With HSE, we obtain for the Mn interstitial (Mn_i) in diamond cubic Si (charge 0, spin 3/2, about C3v symmetry, nucleus: Si with 4 Si at 2.35 to 2.36 Å, 5.94 Å from the atom with the most spin, mean of 3 alike) (remark: the isotropic part lacks core polarization) a ²⁹Si principal hyperfine coupling constant (smallest in magnitude) of 4.71 MHz, a ²⁹Si principal hyperfine coupling constant (intermediate in magnitude) of 5.08 MHz and a ²⁹Si HF tensor principal value Aii (largest in magnitude) of 5.12 MHz.
Calculations on the N interstitial (N_i) in 4H-SiC (4H polytype, charge 0, spin 1/2, about Cs symmetry, nucleus: Si with 4 C at 1.85 to 1.89 Å, 4.4 Å from the atom with the most spin, mean of 2 alike) with HSE (remark: the isotropic part lacks core polarization) yield a ²⁹Si principal hyperfine coupling constant (smallest in magnitude) of -11.5 MHz, a ²⁹Si principal hyperfine coupling constant (intermediate in magnitude) of -11.5 MHz and a ²⁹Si HF tensor principal value Aii (largest in magnitude) of -15.6 MHz.
Calculations on an O antisite on the N site neighboring the H interstitial (O_N–H_i) in sinoite (Si2N2O) (charge -1, spin 1/2, about C1 symmetry, nucleus: Si with 1 H at 1.47 Å, 1 O at 1.66 Å, 2 N at 1.80 to 1.81 Å and 1 Si at 2.48 Å, 2.48 Å from the atom with the most spin) with HSE (remark: this charge is never the stable one; the isotropic part lacks core polarization) yield a ²⁹Si principal hyperfine coupling constant (smallest in magnitude) of 18.3 MHz, a ²⁹Si principal hyperfine coupling constant (intermediate in magnitude) of 19.5 MHz and a ²⁹Si HF tensor principal value Aii (largest in magnitude) of -27.6 MHz.
Calculations on a C substitutional on Si neighboring a missing N atom (CSi–VN) in beta-Si3N4 (charge -2, spin 1/2, on the N site with 3 Si at a mean 1.74 Å, about C1 symmetry, nucleus: Si with 4 N at 1.73 to 1.76 Å, 2.9 Å from the atom with the most spin) with HSE (remark: the isotropic part lacks core polarization) yield a ²⁹Si principal hyperfine coupling constant (smallest in magnitude) of -20.2 MHz, a ²⁹Si principal hyperfine coupling constant (intermediate in magnitude) of -20.9 MHz and a ²⁹Si HF tensor principal value Aii (largest in magnitude) of -27.3 MHz.
Calculations on a F substitutional on O neighboring a missing Si atom (FO–VSi) in quartz (SiO2) (space group P3221, trigonal) (charge -2, spin 1/2, about C1 symmetry, nucleus: Si with 4 O at 1.58 to 1.66 Å, 3.54 Å from the atom with the most spin) with HSE (remark: HSE06, which gave the structure, may spread the hole too far; the isotropic part lacks core polarization) yield a ²⁹Si principal hyperfine coupling constant (smallest in magnitude) of -2.11 MHz, a ²⁹Si principal hyperfine coupling constant (intermediate in magnitude) of -2.60 MHz and a ²⁹Si HF tensor principal value Aii (largest in magnitude) of -14.9 MHz.
With HSE, we obtain for a missing Ge atom neighboring a missing Si atom (VGe–VSi) in zincblende SiGe (an ordered alloy, charge -3, spin 1/2, about C1 symmetry, nucleus: Si with 3 Ge at 2.48 to 2.60 Å and 1 Si at 2.80 Å, 4.29 Å from the atom with the most spin) (remark: sensitive to the k-mesh; rough, as it's sensitive to the k-mesh; the isotropic part lacks core polarization) a ²⁹Si principal hyperfine coupling constant (smallest in magnitude) of 54.7 MHz, a ²⁹Si principal hyperfine coupling constant (intermediate in magnitude) of 59.6 MHz and a ²⁹Si HF tensor principal value Aii (largest in magnitude) of 62.3 MHz.
With HSE, we obtain for a missing Hf atom (VHf) in zircon-type HfSiO4 (charge +1, spin 1/2, about C1 symmetry, nucleus: Si with 4 O at 1.62 to 1.63 Å, 3.43 Å from the atom with the most spin) (remark: the state is in doubt; the isotropic part lacks core polarization) a ²⁹Si principal hyperfine coupling constant (smallest in magnitude) of 0.78 MHz, a ²⁹Si principal hyperfine coupling constant (intermediate in magnitude) of 1.82 MHz and a ²⁹Si HF tensor principal value Aii (largest in magnitude) of 1.94 MHz.